Calculated properties

Q: What does r2SCAN+rVV10 give for trigonal KTlTcCl$_6$ in P$\bar{3}$1c?
A: The enthalpy of formation is -1.38 eV atom⁻¹.

Task: estimate the DFT (r2SCAN) result for cubic Y$_{12}$Cu$_6$In in Im$\bar{3}$.
Answer: enthalpy of formation -0.24 eV atom⁻¹